{"formula": "regular Al-O bond near the interface of Al2O3 on Al0.25Ga0.75N(0001)", "case": "1.6 Å into the amorphous Al2O3 from interface 1, the Ga face, (0001), of Al0.25Ga0.75N against Al2O3, total charge 0, reaction: among the atoms of Al-O + HF, a step that breaks O-Al, Al-F, O-H and Al-F and forms O-H, O-Al, Al-F and Al-F", "xc": "r²SCAN + harmonic transition-state theory", "remark": "one path at one site in one model; a more direct path may be much lower; only H's modes are counted, with one too many at the saddle; no tunnelling; not checked against measurements", "kinetic isotope effect on the forward rate, hydrogen over deuterium (at 125 °C)": 1.7, "kinetic isotope effect on the forward rate, hydrogen over deuterium (at 400 °C)": 1.4, "kinetic isotope effect on the reverse rate, hydrogen over deuterium (at 125 °C)": 1.6, "kinetic isotope effect on the reverse rate, hydrogen over deuterium (at 400 °C)": 1.3}
{"formula": "amorphous In-Ga-Zn oxide (In:Ga:Zn = 1:3:6)", "case": "7 In atoms, defect-free, quenched sample 2", "xc": "r²SCAN", "remark": "not checked against measurements; a learned potential made the glass", "standard deviation over atoms of the initial-state In 1s shift [eV]": 0.19, "lowest initial-state In 1s binding-energy shift (relative to their mean) [eV]": -0.34, "highest initial-state In 1s binding-energy shift (relative to their mean) [eV]": 0.28}
{"formula": "α-cristobalite SiO2(101) surface with 4.9 single silanol groups per nm²", "case": "surface O atom (bonded to Si, and to Si of the adsorbate; 0.1 Å above the adsorbate-free surface's top heavy atom) beside the adsorbed product of the step O-SiMe2(NMe2)* + H2O → O-SiMe2(OH)* + HNMe2 (earlier: SiMe2(NMe2)2 binds at O-H and loses NMe2 as HNMe2), θ = 0.61 nm⁻²", "xc": "PBEsol ΔSCF on r²SCAN+rVV10 geometries", "remark": "its lab check passed, but had no case like this; the product may have lower forms", "core-level O 1s binding energy (from the vacuum level of the adsorbate-free surface, calibrated to one measured line) [eV]": 537.62, "core-level O 1s binding-energy shift (relative to the substrate's own line) [eV]": -0.32}
{"formula": "Sc-doped layered hexagonal AlN (27.1% of cation sites, layers held flat)", "case": "film constrained in plane to the (0001) net of the wurtzite phase, equibiaxial strain +1%, alloy modeled by one Al35Sc13N48 SQS", "xc": "HSE06 on r²SCAN+rVV10 geometries", "remark": "not checked against measurements", "highest filled level relative to the wurtzite film's (aligned at the anions) [eV]": 1.35, "lowest empty level relative to the wurtzite film's (aligned at the anions) [eV]": -0.44}
{"formula": "bare Ru(0001)", "case": "reaction Hf(NMe2)4 → Hf(NMe2)3* + NMe2* (Hf(NMe2)4 = tetrakis(dimethylamido)hafnium) at a full inhibitor layer of butanethiol (bound by BuSH → C4H9S* + ½ H2; 5.7 per nm²), 1.57 nm² cell, gas at 10 Pa", "xc": "transition-state theory on optB88-vdW//r²SCAN+rVV10", "remark": "not checked against measurements; a surface atom is drawn up, over an unknown barrier; from a constrained structure, not a true saddle; the final products' energy is unknown; with estimated vibrations", "log10 of the net rate per site in s⁻¹, ignoring competing reactions (150 °C)": -80.9, "log10 of the net rate per site in s⁻¹, ignoring competing reactions (250 °C)": -66.7, "log10 of the net rate per site in s⁻¹, ignoring competing reactions (350 °C)": -57.1}
{"formula": "reaction [Cu(C2H7NO)(H2O)4]²⁺ ⇌ [Cu(C2H7NO)(OH)(H2O)2]⁺ + H2O + H⁺ in aqueous solution", "case": "ligand, in any protonation state: ethanolamine", "xc": "r²SCAN-D4/SMD//B3LYP-D4 with 12 explicit outer waters", "remark": "the same calculation in ωB97M-V/SMD missed its lab check; the method's mean absolute error on like measurements is 2.6 log units", "pKa at 25 °C": 3.3}
{"formula": "gas-phase reaction Si(OMe)4 + H2O → Si(OH)(OMe)3 + MeOH", "xc": "transition-state theory on CCSD(T)//PBE0-D3(BJ)", "remark": "not checked against measurements; the barrier from the reactants' complex may be much higher", "log10 of the rate per molecule in s⁻¹ under 100 Pa of the co-reactant (200 °C)": -9.0, "log10 of the rate per molecule in s⁻¹ under 100 Pa of the co-reactant (300 °C)": -7.0, "log10 of the rate per molecule in s⁻¹ under 100 Pa of the co-reactant (400 °C)": -5.6}
{"formula": "bare monoclinic HfO2(-111) substrate", "case": "ordered monolayer of the carboxylic acid C9H18O2 (R-COOH → RCOO* + H*, R = octyl, H* on a surface anion), 2.29 molecules/nm², 1 per cell", "xc": "r²SCAN+rVV10 on rev-vdW-DF2 geometries", "remark": "this kind of calculation missed its lab check; such changes were mostly too negative", "change in work function on coating (the step in the vacuum level, with no band bending) [eV]": -1.33}